Calculated properties

Compound; Symmetry; Case; Method; Remark; Result
monoclinic Na2CS3; C2/c, #15; neutral S_C, 36-atom cell; HISS; -; "calculated widest band gap in the vicinity of the Fermi level 2.857 eV; calculated energy gap between occupied and unoccupied states 2.857 eV"
monoclinic Zr2VCoCu2; C2/m, #12; -; AM05; -; V/N 14.5 Å³ per atom
hexagonal YAu2In; P6_3/mmc, #194; -; DFT-LDA; doubtful: it includes the strain energy of another functional's geometry; formation energy from the elements -0.73 eV/atom
Sc2NiAs; Amm2; -; HSE06 hybrid DFT; -; calculated energy band gap 0.00 eV
triclinic Ni8SnAs2 (0 0 1) surface; P-1, #2; 18.0 Å film; WC; doubtful: it includes the strain energy of another functional's geometry; surface energy per unit area 1.86 J/m2
monoclinic YAu8Al2; C2/m, #12; -; PET-OMAD-S (machine-learned potential); -; bulk modulus 117 GPa
monoclinic Mg2La3Ga9; C2/m, #12; -; TM; -; density of states within about 0.4 eV of the Fermi energy 0.374 states/eV per atom
monoclinic CuGa5Te8; C2, #5; neutral V_Ga (site 3 of 4), 42-atom cell; HSE06 hybrid DFT; -; "calculated widest band gap in the vicinity of the Fermi level 1.065 eV; calculated energy gap between occupied and unoccupied states 0.000 eV"